{"formula": "FGT", "sg": "P6_3/mmc", "xc": "r2SCAN+rVV10", "real part ε1 of the complex permittivity for 633 nm light": 3.4, "imaginary relative permittivity (2nk) at 633 nm": 18}
{"formula": "Ba2Al intermetallic", "sg": "I4/mmm", "xc": "r2SCAN+rVV10", "real part ε1 of the complex permittivity for 633 nm light": -3.7, "imaginary relative permittivity (2nk) at 633 nm": 12}
{"formula": "CaIrZnGe2 (calcium iridium zinc germanide)", "sg": "I-4m2", "xc": "DFT-r2SCAN", "real part ε1 of the complex permittivity for 633 nm light": 1.7, "imaginary relative permittivity (2nk) at 633 nm": 9.4}
{"formula": "Sr2Zn4In3Ga intermetallic", "sg": "P-4m2", "xc": "DFT-r2SCAN", "real part ε1 of the complex permittivity for 633 nm light": -7.2, "imaginary relative permittivity (2nk) at 633 nm": 18}